Simulation summary

Q: What does r²SCAN+rVV10 with HSE06 band edges give for NaCl-type TmN (100) grown on rhombohedral CaPdF₆ (123̄2) (remark: 4f levels left out)?
A: The VBO (TmN − CaPdF₆) is 3.55 eV and the CBO (TmN − CaPdF₆) is 0.05 eV.

Task: estimate the r²SCAN+rVV10 with HSE06 band edges result for β-ThCl₄ (101) grown on rhombohedral CuAlO₂ (011̄2).
Answer: VBO (ThCl₄ − CuAlO₂) -1.57 eV and CBO (ThCl₄ − CuAlO₂) 0.01 eV